With AM05, we obtain for In4Cu2Sr3(110) in C2/m (17.2 Å slab) (remark: doubtful: it includes the strain energy of another functional's geometry) a γ_surf of 0.71 J m⁻².

With GGA-PBEsol, we obtain for the (11-20) surface of MgAg3Ga3 in R-3m (8.3 Å film) a γ_surf of 0.92 J m⁻².

Calculations on In2AuNi(10-10) in P-3m1 (10.8 Å slab) with HSE (remark: doubtful: it includes the strain energy of another functional's geometry) yield a γ_surf of 0.82 J m⁻².

With r²SCAN+rVV10, we obtain for the (10-10) surface of Ta2Co3Si in P63/mmc (8.3 Å film) (remark: doubtful: it includes the strain energy of another functional's geometry) a γ_surf of 3.60 J m⁻².

Calculations on GaScMg(10-10) in P-62m (18.1 Å slab) with HSE (remark: doubtful: it includes the strain energy of another functional's geometry) yield a γ_surf of 1.50 J m⁻².

With PET-OMat-S (machine-learned potential), we obtain for the (111) surface of Mn8N in Fm-3m (8.2 Å film) a γ_surf of 2.59 J m⁻².

Calculations on IrTi2Ge2(101) in P4/mnc (9.6 Å slab) with DFT-LDA (remark: doubtful: it includes the strain energy of another functional's geometry) yield a γ_surf of 1.61 J m⁻².

With r²SCAN, we obtain for Ti5MgN6(010) in C2/m (4.5 Å slab) a γ_surf of 3.61 J m⁻².

Calculations on SnPb4S5(11-20) in R-3m (8.3 Å slab) with PET-OMat-S (machine-learned potential) yield a γ_surf of 0.21 J m⁻².

Calculations on AlAgYLa(110) in P4mm (10.1 Å slab) with SevenNet-0 (machine-learned potential) yield a γ_surf of 0.66 J m⁻².

With r²SCAN, we obtain for Sc6Ge2PTe3(010) in C2/m (5.9 Å slab) a γ_surf of 1.32 J m⁻².

Calculations on Rh6VTi5(001) in Immm (12.1 Å slab) with vdW-DF3-opt1 (remark: doubtful: it includes the strain energy of another functional's geometry) yield a γ_surf of 2.48 J m⁻².